Calculated properties

tetragonal PdBaO2 [P4/mmm, No. 123] / DFT (PBE) / density 6.945 g/cm³ / mean distance to the nearest neighbour 2.263 Å / lattice constant a 4.152 Å / lattice constant c 3.824 Å / mean distance from the Ba site to its 4 nearest neighbours 2.822 Å
rhombohedral WLi8O6 [R-3, No. 148] / DFT-LDA (remark: doubtful) / density of states within about 0.4 eV of the Fermi level 0.447 states/eV per atom
cubic Co3Mn4LaO12 [Im-3, No. 204] / PBE+U / volume 10.5 Å³/atom
wolframite-type WMgO4 [P2/c, No. 13], +0.8% biaxial strain parallel to (100) / AM05 (remark: doubtful) / hole mass (harmonic mean over directions) 3.687 m_e
tetragonal BiMgRb [P4/nmm, No. 129], fixed KMgBi cell / DFT (r2SCAN) / hole mass (harmonic mean over directions) 0.433 m_e / shear modulus (Hill average) 13.08 GPa / Young's modulus (Hill average) 34.10 GPa / elastic constant C11 58.18 GPa / elastic constant C12 11.42 GPa
AlCl3, sheet, -1% biaxial strain in its plane / HSE06@PBE / calculated band gap 7.09 eV
Cs2ScTlCl6 [Fm-3m], +0.8% biaxial strain in the (001) plane / hybrid DFT (HSE06) / calculated band gap 4.61 eV
La2YLuO6 [Pm] / MACE-MPA-0 (machine-learned potential) / bulk modulus 86 GPa
wurtzite InAs [P63mc], -2% uniaxial strain along [1-100] / DFT (PBE) / energy relative to the unstrained cell 2.383 meV/atom / uniaxial stress, positive in tension -1.312 GPa
tetragonal SnBeP2 [I-42d, No. 122] / MACE-MPA-0 (machine-learned potential) / volume 20.0 Å³/atom
monoclinic Sc2Bi2Se3Te3 [Cm, No. 8] / MACE-MPA-0+D3(BJ) (machine-learned potential) / volume 26.7 Å³/atom
Ta4WTi2C7 [Cm], -1.6% biaxial strain in the (001) plane / DFT (r2SCAN) / lattice constant a 13.42 Å / lattice constant b 3.072 Å / lattice constant c 7.697 Å / density 12.23 g/cm³ / mean distance to the nearest neighbour 2.152 Å / shortest distance from Ta to its first shell of neighbours 2.140 Å
tetragonal MnSr2O3Cl [P4/nmm, No. 129], FM state / DFT (PBEsol) / density of states within about 0.4 eV of the Fermi level 0.171 states/eV per atom / spin polarisation near the Fermi level 90.87 % / largest spin moment on one atom 3.493 μB
CuPt-ordered GaInSb2 [R3m, No. 160], -2.4% biaxial strain parallel to (0001) / PET-OMat-S (machine-learned potential) / lowest optical phonon at the zone centre (negative if imaginary) 32.89 cm⁻¹
trigonal Al6P3As2Sb [P3m1, No. 156] / DFT (PBEsol) / formation energy -0.40 eV/atom
tetragonal Ni3Pt3FeMn [P-4m2, No. 115], +3% biaxial strain parallel to (001) / DFT (r2SCAN) / net magnetic moment 1.32 μB/atom